crystal, space group, method, remark, electron effective mass [m_0]
orthorhombic cadmium niobium vanadium oxide CdNbVO6, Amm2, DFT-r2SCAN, doubtful, 2.66
triclinic SnGe3STe2Se, P1, AM05, doubtful: the gap is so narrow that the bands may be inverted, 0.15